Calculated properties

We ran HSE06 on the (10-10) surface of β-dichromium nitride (16.3-Å-thick slab) and found that its computed bandgap energy is 0.00 eV. Measurements on bulk Cr2N (P-31m) find a band gap of 0 eV (metallic, no gap).